Computed values

Compound & Space group & System & Method & Remark & Electron affinity (EA) [eV] \\
\hline
wurtzstannite Cu2HgGeS4 & - & (110) slab, top layer HgS, then CuS, from the bulk band edges & HSE06 & - & 4.32 \\
walstromite (BaCa2Si3O9) & - & (010) slab, top layer O (out of SiO), then BaO, Si (out of SiO) and O, from the bulk band edges & r2SCAN & - & 1.20 \\
AcCl3 & P63/m & (11-20) surface, ending in Cl over Cl, from the bulk band edges & r2SCAN+rVV10 & - & 2.60 \\
Ba2Ta2O7 & Cmcm & (010) slab, top layer 2 O, then Ba, from the bulk band edges & HSE06 & - & 3.63 \\
KSb2Se4 & P-1 & (011) surface, ending in Se over Se and K, from the bulk band edges & r2SCAN+rVV10 & - & 3.48 \\
Ba3Sc2WO9 & P-3m1 & (10-11) surface, ending in BaO over ScO2, from the bulk band edges & HSE06 & - & 2.26 \\
Cu3N & Pm-3m & (100) surface, ending in half a plane of Cu over Cu2N, from the bulk band edges & r2SCAN & - & 3.31 \\
Li3As & P63/mmc & (10-11) surface, ending in Li over 2 Li, from the bulk band edges & HSE06 & - & 2.03 \\
LuCu2O4 & C2/c & (111) surface, ending in O over Cu, from the bulk band edges & HSE06 & - & 5.09 \\
RuSbTe & P2_1 & (010) slab, top layer Sb, then Ru, from the bulk band edges & HSE06 & - & 4.02 \\
cebaite-(Ce) (Ba3Ce2(CO3)5F2) & - & (001) slab, top layer F, then Ba, from the bulk band edges & HSE06 & - & -0.05 \\
α-Y2Si2O7 & P-1 & (010) slab, top layer O (out of 3 O), then O, 2 O (out of 3 O) and Si, from the bulk band edges & r2SCAN & - & 2.11 \\
cubic SnWO4 & - & (201) slab, top layer O, then O, Sn (out of SnO), O (out of SnO) and SnW, from the bulk band edges & r2SCAN & - & 2.85 \\
ZnAl4O7 & C2/c & (110) slab, top layer O, then Al, from the bulk band edges & r2SCAN & - & 2.52 \\
RbNdW2O8 & C2/c & (20-1) slab, top layer O (out of 3 O), then 2 O (out of 3 O), W, O, RbNd, O, W, 3 O, 3 O and W, from the bulk band edges & r2SCAN & 4f levels left out & 2.68 \\
GaVO4 & C2/m & (100) slab, top layer O, then V, from the bulk band edges & r2SCAN & - & 6.76 \\
AgCd2AlSe4 & I-42m & (001) surface, ending in half a plane of Cd over 2 Se, from the bulk band edges & HSE06 & - & 4.18 \\
K4Ge(P2S6)2 & C2/c & (110) slab, top layer S, then K and 2 S, from the bulk band edges & r2SCAN+rVV10 & - & 3.12 \\
PdSi3P4 & I-42m & (110) surface, ending in PdSiP2 over Si2P2, from the bulk band edges & r2SCAN & - & 5.08 \\
Ba3As4 & Fdd2 & (100) slab, top layer As, then As and 3 Ba, from the bulk band edges & HSE06 & - & 2.37 \\
C6H6CdN10O2S & P-1 & (101) slab, top layer 2 O (out of C2H2O2N), then S (out of NS), N (out of NS), N, HN2, C2H2N (out of C2H2O2N) and CHN, from the bulk band edges & HSE06 & - & 3.05 \\
CrBr3 & R-3 & (10-17) slab, top layer Br, then Br, Br, Cr, Br and Cr, from the bulk band edges & r2SCAN+U+rVV10 & - & 5.26 \\
BaGeO3 & P2_12_12_1 & (001) slab, top layer O, then Ba, from the bulk band edges & r2SCAN & - & 1.40 \\
Pb2ZrTiO6 & Cm & (010) slab, top layer half a plane of O, then Pb2ZrTiO2, from the bulk band edges & r2SCAN & - & 3.22 \\